Simulation summary

[r2SCAN+rVV10] hydrogenated amorphous silicon nitride (a-SiN:H, 20 at.% H, Si44N62H26 supercell), reaction Si-H + HF → Si-F + H2 of one molecule with one Si-H bond, at one 1.49 Å bond picked for a low product, with the attacked Si bonded to 1 H and 3 N, and the leaving H to 1 Si, in the product (remark: the glass is a bond-switching model): distance from the attacked Si to the molecule's F = 1.63 Å
[r2SCAN+rVV10] hydrogenated amorphous silicon carbonitride (SiCN:H) with 21% H (modelled as Si46N32C26H28), reaction Si-H + HF → Si-F + H2 of one molecule with one Si-H bond, at one 1.48 Å bond picked for a low product, with the attacked Si bonded to 1 H and 3 N, and the leaving H to 1 Si, in the product (remark: the glass is a bond-switching model): distance from the attacked Si to the molecule's F = 1.61 Å
[r2SCAN+rVV10] 7 at.% F-doped silica glass (SiOF) modeled as Si36F8O68, reaction Si-F + HF → Si-F + HF of one molecule with one Si-F bond, at one 1.59 Å bond picked for a low product, with the attacked Si bonded to 1 F and 3 O, and the leaving F to 1 Si, in the product (remark: the glass is a bond-switching model): distance from the attacked Si to the molecule's F = 1.59 Å
[r2SCAN+rVV10] a-SiC:H with 42 at.% H (modeled as Si40C44H60), reaction Si-H + HF → Si-F + H2 of one molecule with one Si-H bond, at one 1.49 Å bond picked as typical, with the attacked Si bonded to 2 H and 2 C, and the leaving H to 1 Si, in the product (remark: the glass is a bond-switching model): distance from the attacked Si to the molecule's F = 1.63 Å